DFT results

LAK on r2SCAN geometries predicts that an O atom (bonded to 2 Ga and 1 Zn; 3.00 Å from the defect) at interstitial H (charge -1; as H on metal; nearest metals Zn at 1.7 Å, Ga at 2.0 Å, In at 2.2 Å, In at 2.3 Å and Zn at 2.9 Å) in amorphous oxide with a metal composition of In:Ga:Zn = 2:3:1 (remark: such values missed their lab check; a learned potential made the glass; usually not the lowest form at this charge) has a ¹⁷O quadrupolar coupling constant C_Q of 4.57 MHz.

HSE06 on r2SCAN geometries predicts that an O atom (bonded to 2 In and 1 Ga; 3.62 Å from the defect) at an O vacancy (charge +2; the missing O was bonded to 2 In and 2 Ga; nearest metals Ga at 2.2 Å, Ga at 2.3 Å, In at 2.3 Å, In at 2.4 Å and Ga at 3.6 Å) in a-InGaO (In:Ga = 3:1) (remark: such values missed their lab check; a learned potential made the glass) has a ¹⁷O quadrupolar coupling constant C_Q of 5.30 MHz.

HSE06 on r2SCAN geometries gives an O atom (bonded to 1 In and 2 Ga; 2.81 Å from the defect) at an O vacancy with one H 2.8 Å away (charge -1; as H on metal; the missing O was bonded to 2 Ga and 2 Zn; the metals nearest to the vacant site are Ga at 1.5 Å, Ga at 1.6 Å, Zn at 2.5 Å, Zn at 2.8 Å and Ga at 3.6 Å) in amorphous InGaZnO4 of low density (5.24 g/cm³) (remark: such values missed their lab check; a learned potential made the glass; metals trap two of the electrons, and in HSE06 such forms are almost never as stable as charge +1) a ¹⁷O quadrupolar coupling constant C_Q of 4.63 MHz.

LAK on r2SCAN geometries gives an O atom (bonded to 2 In and 1 Ga; to 1 In and 2 Ga without the defect; 1.91 Å from the defect) at an O vacancy (charge +2; the missing O was bonded to 2 In and 2 Ga; nearest metals In at 2.0 Å, Ga at 2.3 Å, Ga at 2.4 Å, In at 2.5 Å and In at 3.5 Å) in a-InGaO (In:Ga = 1:2) (remark: such values missed their lab check; a learned potential made the glass) a ¹⁷O quadrupolar coupling constant C_Q of 4.99 MHz.

r2SCAN gives an O atom (bonded to 2 Ga and 2 Zn; 3.94 Å from the defect) at an O vacancy holding one H (charge -1; as H on metal; the missing O was bonded to 3 Ga; nearest metals Ga at 1.5 Å, Ga at 2.0 Å, Zn at 2.7 Å, Ga at 2.8 Å and Zn at 3.4 Å) in a-GaZnO (Ga:Zn = 2:1) (remark: such values missed their lab check; a learned potential made the glass; metals trap two of the electrons) a ¹⁷O quadrupolar coupling constant C_Q of -3.47 MHz and an EFG tensor asymmetry of 0.47.

LAK on r2SCAN geometries predicts that an O atom (bonded to 3 In at 2.04 to 2.15 Å) in a-InZnO (In:Zn = 5:1) (quenched, defect-free, sample ID 4) (remark: such values missed their lab check; a learned potential made the glass) has a ¹⁷O quadrupolar coupling constant C_Q of 4.94 MHz.

r2SCAN gives an O atom (bonded to 1 In and 2 Ga; 2.35 Å from the defect) at interstitial H (charge -1; as a hydroxyl; nearest metals In at 2.4 Å, Ga at 2.5 Å, Ga at 2.7 Å, In at 2.8 Å and In at 2.8 Å) in amorphous oxide with a metal composition of In:Ga:Zn = 1:4:1 (remark: such values missed their lab check; a learned potential made the glass; metals trap two of the electrons, and in HSE06 such forms are almost never as stable as charge +1; includes a lasting rearrangement of the glass) a ¹⁷O quadrupolar coupling constant C_Q of 4.82 MHz and an EFG tensor asymmetry of 0.50.

r2SCAN predicts that an O atom (bonded to 3 In and 1 Ga; to 2 In and 1 Ga without the defect; 2.90 Å from the defect) at an O vacancy holding one H (charge +1; as H on metal; the missing O was bonded to 2 In and 2 Ga; nearest metals Ga at 1.8 Å, Ga at 2.6 Å, In at 2.7 Å, Ga at 3.5 Å and Ga at 3.5 Å) in a-InGaO (In:Ga = 2:1) (remark: such values missed their lab check; a learned potential made the glass; includes a lasting rearrangement of the glass) has a ¹⁷O quadrupolar coupling constant C_Q of 2.57 MHz and an EFG tensor asymmetry of 0.89.

HSE06 on r2SCAN geometries predicts that an O atom (bonded to 4 Zn; 2.67 Å from the defect) at interstitial H (charge -1; as H on metal; nearest metals Zn at 1.7 Å, Zn at 1.7 Å, Zn at 1.9 Å, Zn at 3.1 Å and Zn at 3.2 Å) in a-InZnO (In:Zn = 1:5) (remark: such values missed their lab check; a learned potential made the glass; usually not the lowest form at this charge) has a ¹⁷O quadrupolar coupling constant C_Q of -2.24 MHz.

r2SCAN with semicore states predicts that an O atom (bonded to 1 In and 2 Zn at 1.90 to 2.08 Å) in amorphous oxide with a metal composition of In:Ga:Zn = 2:1:3 (quenched, defect-free, sample ID 6) (remark: such values missed their lab check; a learned potential made the glass; the sign means little, as η is near 1) has a ¹⁷O quadrupolar coupling constant C_Q of 3.13 MHz.

r2SCAN gives an O atom (bonded to 1 Ga and 2 Zn; 3.10 Å from the defect) at an O vacancy (charge 0; the missing O was bonded to 1 Ga and 3 Zn; nearest metals Zn at 1.4 Å, Ga at 1.7 Å, Zn at 1.9 Å, Zn at 2.4 Å and Zn at 3.4 Å) in amorphous Ga-Zn oxide (Ga:Zn = 1:2) (remark: such values missed their lab check; a learned potential made the glass) a ¹⁷O quadrupolar coupling constant C_Q of 4.57 MHz and an EFG tensor asymmetry of 0.19.

r2SCAN predicts that an O atom (bonded to 2 In, 1 Ga and 1 Zn; 3.14 Å from the defect) at interstitial H (charge -1; as a hydroxyl; nearest metals Zn at 2.4 Å, Zn at 2.5 Å, Ga at 2.9 Å, Ga at 3.2 Å and In at 3.3 Å) in amorphous oxide with a metal composition of In:Ga:Zn = 3:1:2 (remark: such values missed their lab check; a learned potential made the glass; it may ionize in a larger cell; metals trap two of the electrons, and in HSE06 such forms are almost never as stable as charge +1; includes a lasting rearrangement of the glass) has a ¹⁷O quadrupolar coupling constant C_Q of -2.43 MHz and an EFG tensor asymmetry of 0.72.

LAK on r2SCAN geometries gives an O atom (bonded to 2 In and 1 Ga at 1.83 to 2.16 Å) in amorphous In-Ga oxide (In:Ga = 1:1) (defect-free, quenched sample 5) (remark: such values missed their lab check; a learned potential made the glass; the sign means little, as η is near 1) a ¹⁷O quadrupolar coupling constant C_Q of 3.40 MHz.

r2SCAN with semicore states gives an O atom (bonded to 1 In, 1 Ga and 2 Zn at 1.86 to 2.14 Å) in amorphous oxide with a metal composition of In:Ga:Zn = 1:1:2 (quenched, defect-free, sample ID 7) (remark: such values missed their lab check; a learned potential made the glass) a ¹⁷O quadrupolar coupling constant C_Q of -4.00 MHz.

r2SCAN predicts that an O atom (bonded to 2 Ga and 1 Zn; 2.84 Å from the defect) at interstitial H (charge +1; as a hydroxyl; nearest metals Zn at 2.3 Å, Ga at 2.3 Å, Zn at 2.8 Å, Ga at 2.9 Å and Ga at 3.0 Å) in amorphous oxide with a metal composition of In:Ga:Zn = 1:3:2 (remark: such values missed their lab check; a learned potential made the glass; includes a lasting rearrangement of the glass) has a ¹⁷O quadrupolar coupling constant C_Q of 5.77 MHz and an EFG tensor asymmetry of 0.37.

HSE06 on r2SCAN geometries predicts that an O atom (bonded to 4 Zn; 3.26 Å from the defect) at an O vacancy (charge +2; the missing O was bonded to 1 In and 3 Zn; nearest metals Zn at 2.3 Å, In at 2.4 Å, Zn at 2.8 Å, Zn at 2.9 Å and Zn at 3.0 Å) in a-InZnO (In:Zn = 1:2) (remark: such values missed their lab check; a learned potential made the glass) has a ¹⁷O quadrupolar coupling constant C_Q of 3.02 MHz.

LAK on r2SCAN geometries predicts that an O atom (bonded to 1 In and 2 Zn; to 2 In and 2 Zn without the defect; 1.84 Å from the defect) at interstitial H (charge +1; as a hydroxyl; nearest metals Zn at 2.4 Å, Zn at 2.4 Å, Zn at 2.6 Å, Zn at 2.6 Å and In at 2.6 Å) in a-InZnO (In:Zn = 1:3) (remark: such values missed their lab check; a learned potential made the glass) has a ¹⁷O quadrupolar coupling constant C_Q of 3.00 MHz.

r2SCAN with semicore states gives an O atom (bonded to 1 Ga and 2 Zn at 1.83 to 1.95 Å) in a-GaZnO (Ga:Zn = 1:1) (quenched, defect-free, sample ID 3) (remark: such values missed their lab check; a learned potential made the glass) a ¹⁷O quadrupolar coupling constant C_Q of 5.85 MHz.

LAK on r2SCAN geometries predicts that an O atom (bonded to 4 In and 1 Zn; 3.48 Å from the defect) at interstitial H (charge +1; as a hydroxyl; nearest metals In at 2.6 Å, In at 2.6 Å, In at 2.6 Å, In at 2.7 Å and Zn at 2.8 Å) in amorphous In-Zn oxide (In:Zn = 2:1) (remark: such values missed their lab check; a learned potential made the glass; includes a lasting rearrangement of the glass) has a ¹⁷O quadrupolar coupling constant C_Q of -1.76 MHz.

LAK on r2SCAN geometries predicts that an O atom (bonded to 1 Ga and 2 Zn; 3.06 Å from the defect) at an O vacancy holding two H (charge 0; as two H on metals; the missing O was bonded to 4 Zn; nearest metals Zn at 1.6 Å, Zn at 2.1 Å, Zn at 2.1 Å, Zn at 2.7 Å and Zn at 3.5 Å) in amorphous Ga-Zn oxide (Ga:Zn = 1:5) (remark: such values missed their lab check; a learned potential made the glass; includes a lasting rearrangement of the glass) has a ¹⁷O quadrupolar coupling constant C_Q of 4.62 MHz.

HSE06 on r2SCAN geometries gives an O atom (bonded to 2 Ga; to 1 In and 2 Ga without the defect; 3.68 Å from the defect) at interstitial H (charge +1; as a hydroxyl; nearest metals Ga at 2.4 Å, Ga at 2.5 Å, Ga at 2.7 Å, Ga at 2.7 Å and In at 3.5 Å) in amorphous In-Ga oxide (In:Ga = 1:5) (remark: such values missed their lab check; a learned potential made the glass; includes a lasting rearrangement of the glass; the sign means little, as η is near 1) a ¹⁷O quadrupolar coupling constant C_Q of -5.25 MHz.

LAK on r2SCAN geometries predicts that an O atom (bonded to 2 In and 2 Zn; 2.75 Å from the defect) at an O vacancy (charge 0; the missing O was bonded to 1 In and 3 Zn; nearest metals In at 1.8 Å, Zn at 1.9 Å, Zn at 2.1 Å, Zn at 2.7 Å and Zn at 3.7 Å) in amorphous oxide with a metal composition of In:Ga:Zn = 5:1:6 (remark: such values missed their lab check; a learned potential made the glass) has a ¹⁷O quadrupolar coupling constant C_Q of -1.83 MHz.

r2SCAN predicts that an O atom (bonded to 3 Ga; 3.75 Å from the defect) at interstitial H (charge -1; as H on metal; nearest metals Ga at 1.5 Å, Ga at 2.4 Å, Ga at 3.1 Å, Ga at 3.2 Å and Ga at 3.3 Å) in glassy Ga2O3 (remark: such values missed their lab check; a learned potential made the glass; usually not the lowest form at this charge) has a ¹⁷O quadrupolar coupling constant C_Q of 5.26 MHz and an EFG tensor asymmetry of 0.54.

LAK on r2SCAN geometries predicts that an O atom (bonded to 1 In and 3 Zn; 3.02 Å from the defect) at an O vacancy (charge +2; the missing O was bonded to 3 In and 1 Zn; nearest metals Zn at 2.1 Å, In at 2.5 Å, In at 2.6 Å, In at 2.8 Å and Zn at 3.1 Å) in amorphous oxide with a metal composition of In:Ga:Zn = 5:1:3 (remark: such values missed their lab check; a learned potential made the glass; includes a lasting rearrangement of the glass; the sign means little, as η is near 1) has a ¹⁷O quadrupolar coupling constant C_Q of 2.13 MHz.